DFT results

Task: estimate the MACE-MPA-0 (machine-learned potential) result for Co₇Cu in C2/m.
Answer: bulk modulus 189 GPa

Q: What does r2SCAN give for LiIn₃ in Pm3̄m?
A: The bulk modulus is 40 GPa.